{"compound": "MnFeS3", "space_group": "P21/m", "method": "HSEsol", "magnetic moment [μB per atom]": 1.00}
{"compound": "FeCo5", "system": "thin (010)-oriented layer, ca. 10 Å thick, outermost cobalt exchanged for nickel", "method": "GGA-PBEsol", "magnetic moment [μB per atom]": 1.47}
{"compound": "BaVS3", "space_group": "Cmc21", "system": "(010) surface, 11.4 Å film", "method": "HSEsol", "magnetic moment [μB per atom]": 0.13}
{"compound": "ScFe4Si2(001) surface", "space_group": "P42/mnm", "system": "3.7 Å thin film", "method": "HISS", "magnetic moment [μB per atom]": 1.86}
{"compound": "FeCoPt2", "space_group": "I4/mmm", "system": "(100) surface, 7.5 Å film", "method": "BEEF-vdW", "magnetic moment [μB per atom]": 1.43}
{"compound": "Mn2Ga2Sn", "space_group": "P-3m1", "method": "LDA", "magnetic moment [μB per atom]": 0.82}
{"compound": "CoNi2", "space_group": "P-3m1", "method": "PBEsol+SOC", "magnetic moment [μB per atom]": 0.99}
{"compound": "Ta5VCrGa", "space_group": "Pmm2", "method": "GGA-PBEsol", "magnetic moment [μB per atom]": 0.07}